{"compound": "In₄AsP₃", "space_group": "Cm", "system": "46% unlike-species pairs, Cm ordering", "method": "GFN1-xTB (tight binding)", "ΔE relative to the Cm ordered structure (42% unlike pairs) [meV/atom]": -1.679}